Computed values

a parallel bilayer of MgBr2 on GaSe midway between AbbA BcA and AbbA CaB stacking, sites lettered from the bottom, anions in capitals, strained to a common lattice; rev-vdW-DF2 (remark: not checked against measurements; sensitive to the choice of valence shells); total energy with respect to AbbA BcA stacking: 11.86 meV per unit cell; interlayer spacing d (between the facing atomic planes): 3.374 Å